Simulation summary

Calculations on the Ti-O pair (Ti_{Hf}–O_{i}) in monoclinic HfO2 (P21/c) (charge -1, spin 1/2, about C1 symmetry, nucleus: O with 3 Hf at 2.04 to 2.15 Å, 2.53 Å from the atom with the most spin) with HSE06 (remark: this charge is never the stable one) yield an isotropic ¹⁷O hyperfine coupling a of -7.64 MHz, an axial ¹⁷O hyperfine coupling b (A∥ = a + 2b) of -5.72 MHz, a quadrupole coupling eQVzz/h of ¹⁷O of 1.03 MHz, a field-gradient asymmetry η of 0.82, a net spin on the atom (in its Voronoi cell) of 0.031 electrons and a net s spin on the atom (in its PAW sphere) of 0.001 electrons.